Q: What does DFT-PBE give for hexagonal close-packed calcium metal (starting from the Cmcm structure) (remark: doubtful: it includes the strain energy of another functional's geometry)?
A: The E − E_fcc is -0.69 meV atom⁻¹.

Task: estimate the DFT-PBEsol result for TiZrO4 (R-3m) (at 6 GPa).
Answer: volume change -2.174 %